DFT results

LaYCu2O2Te2 (space group No. 99), neutral Cu antisite on the Y site, 32-atom cell, from the pure elements by MACE-MPA-0+D3(BJ) (machine-learned potential) => formation energy E_f 7.24 eV
Sc4In2AlN7 (space group Cm), neutral In vacancy (site 2 of 2), 42-atom cell, from the pure elements by DFT-HSE06 (remark: doubtful: it includes the strain energy of another functional's geometry) => formation energy E_f 5.90 eV
Sr4PtPd5P6 (space group No. 71), neutral P self-interstitial, 32-atom cell, from the pure elements by r²SCAN+SOC (remark: doubtful: it includes the strain energy of another functional's geometry) => formation energy E_f 2.61 eV
TlCrC2O6 (space group No. 148), neutral Cr self-interstitial, 30-atom cell, from the pure elements by DFT-r2SCAN => formation energy E_f 2.59 eV
Ca2Cu4ZnGa3 (space group P-4m2), neutral Cu vacancy (site 3 of 3), 30-atom cell, from the pure elements by DFT-r2SCAN => formation energy E_f 0.54 eV
AmOCl (space group No. 129), neutral Cu interstitial, 24-atom cell, from the pure elements by DFT-r2SCAN (remark: doubtful: it relaxed to a cell whose proportions differ from the given one's by over 8%) => formation energy E_f 1.58 eV
Au8Ag3Ga2 (space group No. 65), neutral Au antisite on the Ag site (10-fold site), 26-atom cell, from the pure elements by DFT-PBEsol => formation energy E_f 0.09 eV
HfTi2VSi8 (space group P1), neutral Si vacancy (next to 2 Hf, 2 Si and 4 Ti), 36-atom cell, from the pure elements by DFT-PBEsol => formation energy E_f 0.93 eV
LaIrCoP2 (space group I-4m2), neutral Ir-on-La antisite, 25-atom cell, from the pure elements by PET-OMat-S (machine-learned potential) => formation energy E_f 3.88 eV
Hf5ZrN5 (space group No. 12), neutral O interstitial, 44-atom cell, from the pure elements by DFT-PBEsol => formation energy E_f -4.32 eV
LiLuTe2 (space group P-3m1), neutral Li vacancy, 36-atom cell, from the pure elements by DFT-r2SCAN => formation energy E_f 2.29 eV
La2AsTe (space group R-3m), neutral As vacancy, 28-atom cell, from the pure elements by DFT-PBEsol => formation energy E_f 3.99 eV
Ca3La3Pd4 (space group No. 5), neutral La-site vacancy (site 1 of 2), 30-atom cell, from the pure elements by DFT-PBEsol => formation energy E_f 2.48 eV
MgHfNi4 (space group F-43m), neutral Ni vacancy, 24-atom cell, from the pure elements by TPSS (remark: doubtful: it includes the strain energy of another functional's geometry) => formation energy E_f 2.12 eV
FrNiBr3 (space group No. 194), neutral Ni-site vacancy, 30-atom cell, from the pure elements by DFT-PBEsol => formation energy E_f 1.28 eV
ZrPd5As (space group No. 123), neutral Zr-site vacancy, 28-atom cell, from the pure elements by DFT-PBEsol => formation energy E_f 3.47 eV
Mg3ScZr2 (space group C2/m), neutral Mg vacancy (next to 6 Mg, 4 Sc and 2 Zr), 36-atom cell, from the pure elements by DFT-PBEsol => formation energy E_f 1.62 eV
ordered Cd0.6Hg0.4Se (space group No. 8), neutral Se-site vacancy (site 3 of 3), 30-atom cell, from the pure elements by DFT-PBEsol => formation energy E_f 2.01 eV
VW5N6 (space group P-6m2), neutral W vacancy (site 2 of 3), 48-atom cell, from the pure elements by MACE-MPA-0 (machine-learned potential) => formation energy E_f -0.42 eV
Pb3SnTe4 (space group No. 65), neutral Te-site vacancy (next to 5 Pb and 1 Sn), 32-atom cell, from the pure elements by PET-OMAD-S (machine-learned potential) => formation energy E_f 1.90 eV
ScInGaN3 (space group No. 156), neutral Ga-site vacancy (site 2 of 2), 36-atom cell, from the pure elements by SevenNet-0+D3(BJ) (machine-learned potential) => formation energy E_f 6.44 eV
Ga2Al4AsSb5 (space group C2), neutral Al vacancy (next to 4 Sb), 36-atom cell, from the pure elements by DFT-HSE06 (remark: doubtful: it includes the strain energy of another functional's geometry) => formation energy E_f 3.34 eV
IrPTe (space group No. 198), neutral P antisite on the Ir site, 24-atom cell, from the pure elements by OFR2 => formation energy E_f 3.27 eV
Au5Ag (space group No. 123), neutral C interstitial, 24-atom cell, Ag-rich by MS-B86bl (remark: doubtful: it includes the strain energy of another functional's geometry) => formation energy E_f 4.20 eV
CaAu2Si2 (space group No. 139), neutral Ca-site vacancy, 25-atom cell, from the pure elements by DFT-PBEsol => formation energy E_f 3.60 eV
SnPtS2Te2 (space group No. 6), neutral Sn antisite on the S site (next to 1 Pt and 2 Sn), 24-atom cell, from the pure elements by HSE06+D3(BJ) (remark: doubtful: it includes the strain energy of another functional's geometry) => formation energy E_f 1.07 eV
CaAgCu4 (space group No. 216), neutral Cu-site vacancy, 24-atom cell, from the pure elements by r²SCAN+SOC (remark: doubtful: it includes the strain energy of another functional's geometry) => formation energy E_f 0.82 eV
Co3Ag2Cu3 (space group No. 8), neutral Co antisite on the Ag site (site 2 of 2), 24-atom cell, from the pure elements by DFT-PBEsol => formation energy E_f -0.40 eV
Ag3In2GaSe6 (space group No. 5), neutral Se-site vacancy (site 3 of 6), 24-atom cell, from the pure elements by DFT-r2SCAN => formation energy E_f 2.45 eV
Cu3PS4 (space group No. 215), neutral P-site vacancy, 32-atom cell, from the pure elements by PET-OMAD-S (machine-learned potential) => formation energy E_f 2.80 eV
In2Al2AsSb3 (space group No. 115), neutral Sb antisite on the In site, 32-atom cell, from the pure elements by DFT (LDA) (remark: doubtful: it includes the strain energy of another functional's geometry) => formation energy E_f 1.44 eV
GaAlPSb (space group No. 115), neutral P antisite on the Ga site, 32-atom cell, from the pure elements by SevenNet-l3i5 (machine-learned potential) => formation energy E_f 1.57 eV